Task: estimate the r2SCAN meta-GGA result for monoclinic Sc6As5Te (C2/m).
Answer: volume 21.3 Å³ per atom

Q: What does derived from a search for surface states (r²SCAN) give for BaSn2O5 (Cmce) (remark: the crystal distorts in a learned potential)?
A: The share of the crystal's semilocal gap that the face keeps is 99 %.

Task: estimate the r²SCAN+rVV10 result for the triclinic Ag16Sn7TaTe8S16 (110) surface (P1) (remark: perhaps lowered by a distortion).
Answer: surface energy 0.54 J/m²

Q: What does r2SCAN meta-GGA give for YGa (Cmcm)?
A: The largest atomic moment is 0.10 μB, the magnetisation is 0.06 T and the size of the spin polarisation at Fermi level is 42 %.

Q: What does r2SCAN meta-GGA give for the (100) surface of Hf3Pd3Al2 (C2/m)?
A: The work function is 4.10 eV.

Q: What does r2SCAN meta-GGA give for orthorhombic Ba2CuO3 (Immm)?
A: The density is 6.28 g/cm³, the energy above competing phases is -26 meV/atom and the cohesive energy is 4.94 eV/atom.

Q: What does HSE06 hybrid DFT give for tetragonal Ca16GaAl23O52 (I-4)?
A: The computed band gap with spin-orbit coupling is 5.52 eV.

Task: estimate the r²SCAN, from the Fermi surface result for cubic LuCu5.
Answer: mean plasma frequency 4.10 eV

Q: What does HSE06 hybrid DFT give for TlPaO3 (Pm-3m)?
A: The complexity factor of the electrons in HSE06 is 2.7, the electron mass in HSE06, in the lightest direction is 1.46 mₑ, the electron mass in HSE06, in the heaviest direction is 1.46 mₑ, the least vertical distance from the electrons' band to the next, near its edge, in HSE06 is 0.31 eV, the assured complexity factor of the electrons in HSE06 is 2.6 and the assured density-of-states mass of the electrons in HSE06 is 2.11 mₑ.

Q: What does r²SCAN+U+rVV10 give for tetragonal nickel(II) niobate (NiNb2O6) (P4_2/mnm)?
A: The largest atomic moment is 1.70 μB, the magnetisation is 0.00 T and the lead of parallel spins over the best other order is -5 meV per magnetic atom.

Task: estimate the r2SCAN meta-GGA result for the rhombohedral YMgCu10 (11-20) surface (R3m).
Answer: work function 3.91 eV

Q: What does r2SCAN meta-GGA give for tetragonal Y5Ni2Bi (I4/mcm)?
A: The formation energy is -0.48 eV per atom.

Q: What does the study of a defect (r²SCAN+rVV10, against HSE06's band edges) give for interstitial Zn in Bi3O2Se3 (I4/mmm)?
A: The defect's formation energy in mid-gap, under the growth that favours it is 1.70 eV and the interstitial's formation energy in mid-gap, from its element is 0.04 eV.

Task: estimate the r²SCAN+U result for the orthorhombic perovskite CaVO3 (120) surface.
Answer: adsorption energy of H2O on a metal or metalloid ion -1.07 eV, adsorption energy of CO on a metal or metalloid ion -0.36 eV and adsorption energy of CO on a metal or metalloid ion less that of H2O 0.72 eV

Task: estimate the the study of a defect (r²SCAN+rVV10, against HSE06's band edges) result for Cl on the S site in trigonal Cd3Te2S (P3m1).
Answer: defect's formation energy in mid-gap, under the growth that favours it -0.03 eV and defect's formation energy in mid-gap on its cheapest site, under the growth that favours it -0.03 eV

Task: estimate the r²SCAN+rVV10, against HSE06's band edges result for a Na interstitial in tetragonal AgMg2AlTe4 (I-42m).
Answer: defect's donor level, below the conduction-band bottom 0.39 eV, defect's acceptor level, above the valence-band top 2.29 eV and defect's deepest level, from the nearer band edge 0.39 eV

Q: What does r2SCAN meta-GGA give for a dilute solid solution of beryllium in B2 TiFe?
A: The heat of solution of Be on Fe's site is -0.23 eV, the heat of solution of Be on Fe's site at saturation is 0.15 eV, the change of volume by one atom of Be on Fe's site is 0.2 Å³ and the binding energy of Be on Fe's site with a vacancy is -0.08 eV.

Q: What does r²SCAN+rVV10 give for CeZrIn6 (P4/mmm)?
A: The volume is 23.6 Å³ per atom.

Q: What does HSE06 hybrid DFT give for CuScTeS (P3m1)?
A: The computed least direct gap is 1.58 eV.

Q: What does HSE06 hybrid DFT give for tetragonal Mg2TeS (I-42d)?
A: The computed least direct gap is 3.40 eV and the computed band gap with spin-orbit coupling is 3.27 eV.

Task: estimate the optB86b-vdW result for the tetragonal RbIrAs (001) surface (P4/nmm).
Answer: work function 2.56 eV

Q: What does r2SCAN meta-GGA give for orthorhombic Sc3CP (Cmcm)?
A: The magnetic moment is 0.00 μB per atom.

Task: estimate the r²SCAN+rVV10 result for tetragonal CdGeBi2 (I-42d).
Answer: volume 34.2 Å³ per atom

Task: estimate the r²SCAN+U result for GeV3O9 (P-1).
Answer: formation energy -2.19 eV per atom